NaBC(11-20) surface [P63/mmc], 4.2 Å thick by DFT (LDA) -> electron affinity 2.86 eV
RbK2I3(11-20) surface [P-3m1], 12.6 Å thick by DFT-PBEsol -> electron affinity 1.83 eV
ZrS2I2, 2D slab by DFT (LDA) -> electron affinity 4.87 eV
yttrium fluoride (YF3) [P-3c1], (0001) surface, 10.4 Å thick by DFT-r2SCAN -> electron affinity 1.08 eV
FrNa2AsS4(100) surface [I-42m], 7.2 Å thick by SCAN+rVV10 -> electron affinity 3.05 eV
MgZn4Se4Te(010) surface [Imm2], 4.1 Å thick by DFT-r2SCAN -> electron affinity 3.18 eV
Pb3Sn2S3Se2(100) surface [I4mm], 8.4 Å thick by DFT-PBEsol -> electron affinity 3.66 eV
ZrTi3Se8, V_Se[0] (next to 2 Ti and 1 Zr) in a sheet, 36-atom supercell by HISS (remark: doubtful) -> electron affinity 5.00 eV
CsVSe3(110) surface [C2221], 6.5 Å thick by HISS -> electron affinity 4.09 eV
Pt3PdS8 [R-3m], 2D slab, 1-layer-thick film by rev-vdW-DF2 -> electron affinity 5.28 eV
RbNiBr3 [P63/mmc], (11-20) surface, 10.9 Å film by HSEsol (remark: not the ground state) -> electron affinity 3.89 eV
scheelite-type calcium molybdate(101) surface [I41/a], 14.2 Å thick by vdW-DF2 -> electron affinity 2.94 eV
Ga3N2P [Cmc21], (110) surface, 10.2 Å film by DFT (LDA) -> electron affinity 4.35 eV
Zn5Se3Te2(11-20) surface [R3m], 6.2 Å thick by DFT-HSE06 -> electron affinity 3.30 eV
CuAlSeTe [Cc], (010) surface, 12.2 Å film by DFT-r2SCAN -> electron affinity 4.13 eV
BaCdAsF(100) surface [P4/nmm], 13.1 Å thick by DFT-HSE06 -> electron affinity 2.27 eV